AgBiPd₆ (P4/mmm), Ag(Bi)⁰, 32-atom cell, from the pure elements by HSE06 (remark: doubtful: it includes the strain energy of another functional's geometry) -> E_form 1.88 eV
C₂Ga₂MnV₃ (P3m1), v(C)⁰ (next to 6 V), 32-atom cell, from the pure elements by PBEsol -> E_form 2.78 eV
VWGeSi3 (P4mm), (110) surface, 11.3 Å film by r2SCAN -> work function φ 4.18 eV
AlAsGa₅Sb₅ (Pm) by r2SCAN -> cell length a 7.426 Å, unit cell dimension b 4.290 Å, lattice parameter c 10.51 Å
As₄Ga₄InN (Cm), As(Ga)⁰ (site 4 of 4), 30-atom cell by r2SCAN+D3(BJ) (remark: doubtful: the k-mesh, or the interpolation on it, may be too coarse) -> total magnetic moment per cell 0.151 μB, largest atomic spin magnetic moment 0.016 μB
(110)-oriented Ir₄Ru surface (I4/m), 4.3 Å film by HSE06 -> theoretical electronic band gap 0.00 eV
B2 AlRh, Ru(Al), 12.5% Ru by mBEEF -> density of states N(E) averaged over approximately E_F ± 0.4 eV 0.575 states/eV per atom, spin polarization P close to the Fermi level -12.45 %, largest atomic spin magnetic moment 1.176 μB
AuLa₈Zn₂ (C2/m) by PBEsol -> volume 29.3 Å^3/atom
Ta10IrPd (P-1) by HSE06 -> enthalpy of formation -0.27 eV/atom
YScGe2 (Pmc21) by rMS-RPBEl -> density of states N(E) averaged over approximately E_F ± 0.2 eV 0.465 states/eV per atom
Fe5CoPtNi5 (Cm) by r2SCAN (remark: doubtful: it includes the strain energy of another functional's geometry) -> energy relative to the composition-weighted average of Fe₅Pt₂Ni₅ and Fe₅Co₂Ni₅ in their C2/m forms -0.606 meV/atom
(0001)-oriented Sm-type Li surface, 7.4 Å film by PBEsol -> specific surface energy 0.54 J/m²
AuO (I41/a), (110) surface, 9.6 Å film by PBEsol -> specific surface energy 0.79 J/m²
(112̄0)-oriented CrLa₂O₆Zn surface (R3̄), 11.1 Å film by r2SCAN -> conduction band minimum below the vacuum level 4.72 eV
AgCo₅Ti₄ (P4/mmm) by r2SCAN -> theoretical electronic band gap 0.00 eV
N₃WY (Cmcm), V(W)⁰, 30-atom cell, from the pure elements by TM (remark: doubtful: it includes the strain energy of another functional's geometry) -> E_form 11.85 eV